| Formula | Symmetry | Theory | Result |
|---|---|---|---|
| SrMg$_2$Ag$_3$ | Cmcm, no. 63 | r²SCAN | interband ε2 (0.5 eV) 91; interband ε2 (0.75 eV) 53; interband ε2 (1 eV) 43; interband ε2 (1.25 eV) 31; interband ε2 (1.5 eV) 19; interband ε2 (2 eV) 8.5 |
| CaAg$_2$AlS$_4$ | I$\bar{4}$2m, no. 121 | r²SCAN | colour CIELAB (L*) 50; colour CIELAB (a*) -4; colour CIELAB (b*) -5; colour CIELAB (C*) 6 |
| LaIr$_2$Zn$_2$B | P4/mmm, no. 123 | r²SCAN | states at the Fermi level 0.19 per eV per atom |
| Cr$_5$P$_3$ | I4/mcm, no. 140 | r²SCAN | states at the Fermi level per eV per atom of its element (Cr 3d) 0.96; states at the Fermi level per eV per atom of its element (P 3p) 0.15 |
| ZnCr$_2$O$_6$ | C2/m, no. 12 | r2SCAN+U | bulk over shear modulus 2.12; longitudinal sound speed 4.68 km/s; transverse sound speed 2.52 km/s; mean sound speed 2.81 km/s; Debye temperature 362 K; minimum lattice thermal conductivity 1.0 W/(m K) |
| Sn2WF8 | C2/m | r2SCAN+U+rVV10 | other spins edge below the valence band top 0.75 eV; other spins edge above the conduction band bottom 0.91 eV |
| Na3Bi2VSe6 | C2/m | r2SCAN+rVV10 | quadrupole coupling size (V) 9.02 MHz; highest NQR line (V) 1.93 MHz |
| C$_{13}$H$_{13}$NO | P$\bar{1}$, no. 2 | r2SCAN+rVV10 shifted to the HSE06 gap | refractive index at 589 nm (nearly perpendicular to the ac plane) 1.70; refractive index at 589 nm (at 10° from a) 1.82; refractive index at 589 nm (nearly perpendicular to the ab plane) 2.00 |
| Ta$_3$Ru$_4$Sn | Pmmm, no. 47 | r²SCAN | states at the Fermi level per eV per atom of its element (Ta 5d) 0.87; states at the Fermi level per eV per atom of its element (Ru 4d) 0.69; states at the Fermi level per eV per atom of its element (Sn 5s) 0.13; states at the Fermi level per eV per atom of its element (Sn 5p) 0.14 |
| Ta$_8$N | P4$_2$/mnm, no. 136 | r²SCAN | resistivity times mean free path along worst axis 16.6 ×10⁻¹⁶ Ω m² |
| Ti$_4$GaAlO$_2$ | P$\bar{6}$m2, no. 187 | r²SCAN | bulk modulus 169 GPa |
| ScMnPd$_{14}$ | P4/mmm, no. 123 | r²SCAN | volume 15.1 Å³ per atom |